Simulation summary

1. ordered Mg0.25Cd0.75Te0.5S0.5 in Fmm2: LDA (remark: doubtful: it includes the strain energy of another functional's geometry) alloy formation enthalpy from the I-42m parent compounds MgCd3Te4 and MgCd3S4 39.08 meV per atom